Calculated properties

Compound; Symmetry; Functional; Result
PbLa2Cu2O6; I4/mmm, no. 139; PBEsol; "volumetric mass density 8.024 g/cm3; nearest-neighbor distance averaged over all atoms 2.123 Å; a 3.823 Å; c-axis lattice parameter 20.05 Å; mean distance between the lead site and the 8 closest atoms 2.661 Å"
SiSn; P3m1; GFN1-xTB (tight binding); mean atomic volume 27.3 Å^3/atom